r2SCAN run on C14 Laves phase Ru2Zr, (11-23) surface finished: surface energy γ = 2.61 J/m2
r2SCAN run on cubic Ba3O12Ru4 (space group Im-3m, No. 229), (1 0 0) surface finished: surface energy γ = 0.88 J/m2
r2SCAN run on Na2BaO (space group I4/mmm), (110) surface finished: surface energy γ = 0.27 J/m2
r2SCAN+rVV10 run on tetragonal As2In3LiSe2 (space group P-4m2, No. 115), (1 1 4) surface finished: surface energy γ = 0.62 J/m2
PBEsol run on rhombohedral Al6Cu3Sr2Zn8 (space group R-3m, No. 166), (10-11) surface, alt. termination finished: surface energy γ = 1.07 J/m2
r2SCAN+rVV10 run on cubic In2Ir4Sb3Ta3 (space group P-43m, No. 215), (1 0 0) surface finished: surface energy γ = 2.15 J/m2
r2SCAN run on rhombohedral Ba8Bi10O27 (space group R-3, No. 148), (2-1-13) surface (remark: perhaps lowered by a distortion) finished: surface energy γ = 0.45 J/m2
PBEsol run on CaAu2Ga8 (space group I4/mmm), (103) surface finished: surface energy γ = 0.78 J/m2
r2SCAN+rVV10 run on InAl4Sb5 (space group I-4), (100) surface finished: surface energy γ = 0.83 J/m2
r2SCAN+rVV10 run on MgAl2SiP4 (space group I-42m), (103) surface finished: surface energy γ = 1.17 J/m2
r2SCAN run on orthorhombic IrLa2O7Ru (space group Imma, No. 74), (1 0 1) surface finished: surface energy γ = 1.04 J/m2
r2SCAN+rVV10 run on tetragonal beryllium silicon nitride (space group P-4m2, No. 115), (1 1 2) surface finished: surface energy γ = 2.95 J/m2
r2SCAN+rVV10 run on orthorhombic magnesium silicon nitride, (1 2 0) surface finished: surface energy γ = 2.49 J/m2
r2SCAN+rVV10 run on triclinic Cs4SSe3Te2 (space group P1, No. 1), (0 1 1) surface finished: surface energy γ = 0.27 J/m2
r2SCAN+rVV10 run on rhombohedral BiLuSe2 (space group R-3m, No. 166), (01-15) surface (remark: perhaps lowered by a distortion) finished: surface energy γ = 0.41 J/m2
r2SCAN run on cubic Al2CY6 (space group Fm-3m, No. 225), (1 0 0) surface finished: surface energy γ = 1.08 J/m2
r2SCAN run on cubic HfO8Pd6 (space group Fm-3m, No. 225), (3 3 1) surface (remark: may be polar) finished: surface energy γ = 1.30 J/m2
r2SCAN run on orthorhombic B2Be6S (space group Immm, No. 71), (0 0 1) surface finished: surface energy γ = 1.13 J/m2
r2SCAN run on Fe7Sn (space group Im-3m), (100) surface finished: surface energy γ = 1.81 J/m2
r2SCAN run on Cs6TlGaSb4 (space group Cm), (10-1) surface finished: surface energy γ = 0.12 J/m2
r2SCAN+rVV10 run on Cs2Si2Te5 (space group P213), (100) surface finished: surface energy γ = 0.20 J/m2
r2SCAN run on hexagonal Li3Sn4Zn2 (space group P6_3/mmc, No. 194), (10-17) surface finished: surface energy γ = 0.71 J/m2
r2SCAN run on monoclinic As2BiCs4RbSi (space group P2_1/m, No. 11), (1 0 2) surface (remark: perhaps lowered by a distortion) finished: surface energy γ = 0.18 J/m2
r2SCAN+D4 run on triclinic As2Bi2O5S (space group P-1, No. 2), (0 0 1) surface finished: surface energy γ = 0.44 J/m2